{"compound": "AgAl3As2Te2", "space_group": "P-4m2", "system": "neutral Ag vacancy", "method": "r2SCAN+rVV10", "vacancy-induced Δμ_tot [μ_B]": 0.00}